- 4H-silicon carbide, (P_Si–F_C) defect complex, 4H polytype, charge +1, spin 1/2, on the hexagonal site of Si and the quasi-cubic site of C, about C1 symmetry, nucleus: C with 4 Si at 1.88 to 1.89 Å, 1.88 Å from the atom with the most spin: DFT-HSE06 smallest-magnitude principal value of the ¹³C hyperfine tensor 5.36 MHz, A(¹³C) principal value (second largest in magnitude) 5.55 MHz, A(¹³C) principal value (largest in magnitude) 15.3 MHz, core contribution to A_iso(¹³C) -2.09 MHz
- C [Fd-3m], O on C's site next to a vacancy of C, charge 0, spin 1, about C3v symmetry, nucleus: C with 4 C at 1.50 to 1.56 Å, 1.5 Å from the atom with the most spin, mean of 6 alike: DFT-HSE06 smallest-magnitude principal value of the ¹³C hyperfine tensor -4.68 MHz, A(¹³C) principal value (second largest in magnitude) -7.79 MHz, A(¹³C) principal value (largest in magnitude) -8.17 MHz, core contribution to A_iso(¹³C) 0.66 MHz
- c-silicon, (C_i–In_Si) defect complex, charge 0, spin 1/2, about Cs symmetry, nucleus: C with 3 Si at 1.80 to 1.83 Å, part of the defect and with the most spin: DFT-HSE06 (remark: sensitive to the k-mesh; rough, as it's sensitive to the k-mesh) smallest-magnitude principal value of the ¹³C hyperfine tensor 6.93 MHz, A(¹³C) principal value (second largest in magnitude) 8.19 MHz, A(¹³C) principal value (largest in magnitude) 154 MHz, core contribution to A_iso(¹³C) -58.2 MHz
- alpha-quartz silica [P3221], (O_i–C_Si) defect complex, charge -1, spin 1/2, about C1 symmetry, nucleus: C with 4 O at 1.32 to 1.42 Å, part of the defect, 2.77 Å from the atom with the most spin: DFT-HSE06 (remark: this charge is never the stable one) smallest-magnitude principal value of the ¹³C hyperfine tensor -3.19 MHz, A(¹³C) principal value (second largest in magnitude) -5.85 MHz, A(¹³C) principal value (largest in magnitude) -7.26 MHz, core contribution to A_iso(¹³C) 0.57 MHz